DFT results

With r2SCAN meta-GGA, we obtain for an O atom (bonded to 1 In, 1 Ga and 1 Zn; to 2 In, 1 Ga and 1 Zn without the defect; 2.40 Å from the defect) at an O vacancy holding one H (charge -1; as H on metal; the missing O was bonded to 1 In and 2 Zn; nearest metals Zn at 1.2 Å, In at 1.9 Å, Zn at 2.1 Å, Ga at 3.1 Å and Zn at 3.7 Å) in amorphous InGaZnO4 of low density (5.53 g/cm³) (remark: not checked against measurements; a learned potential made the glass; metals trap two of the electrons, and in HSE06 such forms are almost never as stable as charge +1; includes a lasting rearrangement of the glass; without the cell's charged background, about 0.2 eV higher per unit of positive charge; with the core hole its sign may differ) an O 1s BE shift (initial state only) vs. mean O BE of the defect-free film of 0.09 eV and a change in the atom's initial-state O 1s binding energy on introducing the defect of 0.20 eV.